formula  symmetry  case  method  remark  result
Cs2TlTaSe4  I-42m  -  TM  -  formation energy -0.97 eV/atom
RbMgAgTe2  I-4m2, no. 119  -  DFT-HSE06  -  theoretical band gap 2.33 eV
Mg2Cd2Hg2TeS5  C2  +3% uniaxial strain along [010]  DFT-HSE06  without LO-TO splitting  highest zone-center phonon 340 cm-1
Ba2Zn4Al2SiGe  Amm2  -  DFT-HSE06  -  theoretical band gap 0.00 eV
Cu2HgTiS4  I-42m, no. 121  -  GAM  -  theoretical smallest direct gap 0.508 eV
RbTl2NbSe4  I-42m  at 3 GPa  DFT-r2SCAN  -  lowest optical phonon at the zone centre (negative if imaginary) 24.35 cm⁻¹
Rh3PtAl4  Pmmm, no. 47  -  DFT-r2SCAN  -  density 9.390 g/cm³; mean distance to the nearest neighbour 2.584 Å; lattice constant a 3.203 Å; lattice constant b 4.108 Å; lattice constant c 8.220 Å; mean distance from the Rh site to its first shell of neighbours 2.734 Å
KInC2O6  R-3, no. 148  biaxially strained by +1.6% in the (0001) plane, cell otherwise fixed  DFT (LDA)  -  theoretical smallest direct gap 4.106 eV